First-principles data

DFT-r2SCAN predicts that the (021) surface of CoSi3P3 [Cm] (no spin) (remark: may be polar) has a surface formation energy of 1.42 J/m².

DFT-r2SCAN predicts that the (101) surface of Zr6RuO [P-1] has a surface formation energy of 1.95 J/m².

DFT-r2SCAN gives the monoclinic Ti2Se3S3(1 0 1) surface [Pm, #6] a surface formation energy of 0.09 J/m².

DFT-r2SCAN gives the hexagonal GaZr2C(10-11) surface [P63/mmc, #194] a surface formation energy of 1.94 J/m².

DFT-r2SCAN gives the orthorhombic FeTiGe2(1 1 0) surface [Pbam, #55] a surface formation energy of 1.34 J/m².

DFT-r2SCAN gives the rhombohedral RhF3(10-11) surface [R-3c, #167] a surface formation energy of 1.28 J/m².

r2SCAN+rVV10 gives the (130) surface of InGaAs2 [Pmc21] a surface formation energy of 0.67 J/m².

DFT-PBEsol predicts that the orthorhombic NiAcC2(1 0 2) surface [Amm2, #38] (spin polarisation off) has a surface formation energy of 1.15 J/m².